DFT results

Rb2Rh2US6 [C2/m] was studied in r2SCAN meta-GGA, where its ⟨V_Bader⟩(Rb) equals 27.4 Å3, its ⟨V_Bader⟩(Rh) equals 14.3 Å3, its ⟨V_Bader⟩(U) equals 19.0 Å3 and its ⟨V_Bader⟩(S) equals 26.1 Å3.
Within r2SCAN meta-GGA, ZrRh [Pnma] is found to have a Zr 4d projected DOS at the Fermi level (states/eV per Zr atom) of 0.49 and a Rh 4d projected DOS at the Fermi level (states/eV per Rh atom) of 0.15.
Within r2SCAN+rVV10, LiTl3U3S8 [R-3m] is found to have a formation energy per atom of -1.33 eV atom⁻¹.
Within r2SCAN meta-GGA, IrP2O7 [P-1] is found to have a T_N of 16 K, a mean-field estimate of the ordering temperature of 29 K, a Weiss constant θ of 1.6 K, a width of the magnon spectrum of 21 meV, a maximum magnon velocity of 4.1 km s⁻¹ and a minimum spin-wave velocity of 2.0 km s⁻¹.
Sc2WFe3 [P63/mmc] was studied in r2SCAN meta-GGA, where its bulk modulus B equals 123 GPa.
Y2InS [R-3m] was studied in r2SCAN+rVV10, where its EFG V_zz (S) equals -0.42 ×10²¹ V/m², its η of the EFG at S equals 0.00, its magnitude of the S quadrupole coupling constant equals 0.702 MHz and its position of the highest-frequency peak in the sulfur NQR spectrum equals 0.351 MHz.
Ca2Ge7O16 [P-4b2] was studied in r2SCAN meta-GGA, where its pressure derivative of the band gap equals 55.0 meV/GPa, its calculated derivative of the band gap with respect to ln V equals -6.82 eV, its calculated dE_g^dir/d ln V equals -6.61 eV and its bulk modulus −V(∂P/∂V) equals 124 GPa.
EuIn [P4/mmm] was studied in r2SCAN meta-GGA, where its bulk modulus B equals 37 GPa.
Within r2SCAN meta-GGA, potassium difluorophosphate [Pnma] is found to have an effective electron mass in the a direction of 0.54 m0, an electron effective mass along [001] of 0.58 m0 and an effective electron mass in the b direction of 0.60 m0.
Within r2SCAN meta-GGA, L12 FePd3 [Pm-3m] is found to have an absorption cross section per particle volume (C_abs/V) for a small sphere immersed in water, 400 to 700 nm of 12 μm²/μm³ and an absorption cross section per particle volume (C_abs/V) for a small sphere immersed in water, 700 to 1350 nm of 3.6 μm²/μm³.
Within r2SCAN meta-GGA, TiPd6Sn [P4/mmm] is found to have a stiffness coefficient c11 of 257 GPa, a stiffness coefficient c12 of 142 GPa, a stiffness coefficient c13 of 143 GPa, a stiffness coefficient c33 of 250 GPa, a stiffness coefficient c44 of 89.3 GPa and a stiffness coefficient c66 of 92.8 GPa.
TlCu6O8Br [Fm-3m] was studied in r2SCAN meta-GGA, where its calculated E_g^SOC equals 0.00 eV.
Sc6Rh2Ag [Immm] was studied in r2SCAN meta-GGA, where its ρλ product along the least favorable axis equals 39.3 ×10⁻¹⁶ Ω m².
SrBiSe3 [C2/m] was studied in r2SCAN+rVV10 shifted to the HSE06 gap, where its calculated energy difference ΔE (absorption onset minus band gap) equals 0.05 eV, its absorption threshold for vertical transitions at α = 10 μm⁻¹ equals 1.71 eV, its direct absorption coefficient at 589 nm equals 29 per μm and its η_max of an ideal 0.5 μm thick solar cell (direct transitions only) equals 29.0 %.
BaPt2Au [R-3m] was studied in r2SCAN meta-GGA, where its 5p-projected electron count per Ba site in the occupied bands equals 6.0, its occupied Ba 5p band centre relative to E_F equals -13.82 eV, its 5d-projected electron count per Pt site in the occupied bands equals 9.2, its occupied Pt 5d band centre relative to E_F equals -2.89 eV, its 5d-projected electron count per Au site in the occupied bands equals 9.7 and its occupied Au 5d band centre relative to E_F equals -4.59 eV.
Y2CoRuSi2 [P-4m2] was studied in r2SCAN meta-GGA, where its site-averaged Co spin moment m_s in atom-centred spheres equals 0.10 μB and its site-averaged Ru spin moment m_s in atom-centred spheres equals 0.05 μB.
CuScTe2 [P-421m] was studied in r2SCAN+rVV10, where its average volume per atom equals 24.7 Å³/atom.
Within r2SCAN+rVV10, Sr2CaAs2 [Ibam] is found to have a m_e* of 0.25 m0.
Within r2SCAN+rVV10, La8SiAs5 [I-4] is found to have a nearest-neighbour La–Si distance of 3.02 angstrom and a nearest-neighbour La–As distance of 3.03 angstrom.
Sr6NbO8 [Fm-3m] was studied in HSE06 hybrid DFT, where its calculated energy gap equals 1.33 eV.
BiScF6 [R-3] was studied in r2SCAN meta-GGA, where its pressure derivative of the band gap equals -364 meV/GPa, its calculated derivative of the band gap with respect to ln V equals 1.40 eV, its calculated dE_g^dir/d ln V equals 1.13 eV and its bulk modulus −V(∂P/∂V) equals 3.9 GPa.
Y4MgCu5 [P4/mmm] was studied in r2SCAN meta-GGA, where its Y 4d projected DOS at the Fermi level (states/eV per Y atom) equals 0.81 and its Cu 3d projected DOS at the Fermi level (states/eV per Cu atom) equals 0.097.
Within r2SCAN meta-GGA, Ba2Pd6PtSi [C2/m] is found to have an average volume per atom of 21.4 Å³/atom.
Zr8C4ON3 [R-3m] was studied in r2SCAN meta-GGA, where its ⟨V_Bader⟩(Zr) equals 11.6 Å3, its ⟨V_Bader⟩(C) equals 14.2 Å3, its ⟨V_Bader⟩(O) equals 12.0 Å3 and its ⟨V_Bader⟩(N) equals 13.3 Å3.